[PBE0-D3(BJ) on r2SCAN+rVV10 geometries] amorphous-phase HfAl2O5, one Ne atom, at one cell's bottleneck, in a ring of 4 Al, 1 Hf and 5 O atoms, centred 1.87 Å from the nearest atom of the undisturbed glass, closest contact Ne to O 2.19 Å (remark: not checked against measurements; a learned potential made the glass; the top is approximate, as no saddle converged): gas permeation barrier, taken as the maximum insertion energy along the easiest path through the glass with respect to the free gas = 1.97 eV, migration barrier from the lowest-energy site to the highest saddle point on the most favorable path through the glass = 1.20 eV
[r2SCAN on r2SCAN+rVV10 geometries] amorphous Sc2O3, one Ne atom, at one cell's bottleneck, in a ring of 3 Sc and 3 O atoms, centred 1.8 Å from the nearest atom of the undisturbed glass, closest contact Ne to O 2.15 Å (remark: not checked against measurements; a learned potential made the glass): gas permeation barrier, taken as the maximum insertion energy along the easiest path through the glass with respect to the free gas = 2.99 eV, migration barrier from the lowest-energy site to the highest saddle point on the most favorable path through the glass = 1.79 eV